Computed values

Q: What does LAK on r²SCAN geometries give for a Ga atom (neighbours O at 1.84, 1.84 and 1.93 Å; H at 1.55 Å; nearest metal Ga at 2.70 Å; 1.55 Å from the defect) at an O vacancy with one H 3.4 Å away (charge +1; as H on metal; the missing O was bonded to 2 Ga and 1 Zn; the metals nearest to the vacant site are Ga at 1.7 Å, Ga at 2.0 Å, Zn at 2.1 Å, Ga at 3.3 Å and Zn at 3.4 Å) in amorphous Ga-Zn oxide (Ga:Zn = 2:1) (remark: such values missed their lab check; a learned potential made the glass; the sign means little, as η is near 1)?
A: The NQCC C_Q for Ga-71 is -28.1 MHz and the quadrupolar asymmetry is 0.90.

Task: estimate the LAK on r²SCAN geometries result for a Ga atom (bonded to 5 O; 3.00 Å from the defect) at an O vacancy holding one H (charge -1; as H on metal; the missing O was bonded to 3 Ga; nearest metals Ga at 2.0 Å, Ga at 2.0 Å, Ga at 2.6 Å, Ga at 2.7 Å and Ga at 3.0 Å) in a-Ga₂O₃ (remark: such values missed their lab check; a learned potential made the glass; metals trap two of the electrons).
Answer: NQCC C_Q for Ga-71 16.0 MHz

Q: What does r²SCAN give for a Ga atom (bonded to 5 O; to 4 O without the defect; 3.84 Å from the defect) at an O vacancy (charge +2; the missing O was bonded to 3 Ga; nearest metals Ga at 1.8 Å, Ga at 1.9 Å, Ga at 2.6 Å, Ga at 3.2 Å and Ga at 3.3 Å) in amorphous Ga-Zn oxide (Ga:Zn = 5:1) (remark: such values missed their lab check; a learned potential made the glass; includes a lasting rearrangement of the glass)?
A: The NQCC C_Q for Ga-71 is 28.2 MHz and the quadrupolar asymmetry is 0.47.

Q: What does LAK on r²SCAN geometries give for a Ga atom (bonded to 4 O; 3.46 Å from the defect) at interstitial H (charge +1; as a hydroxyl; nearest metals Ga at 2.5 Å, Ga at 2.5 Å, Ga at 2.8 Å, Ga at 2.8 Å and In at 3.0 Å) in a-InGaZnO (In:Ga:Zn = 1:4:1) (remark: such values missed their lab check; a learned potential made the glass; the sign means little, as η is near 1)?
A: The NQCC C_Q for Ga-71 is 14.4 MHz.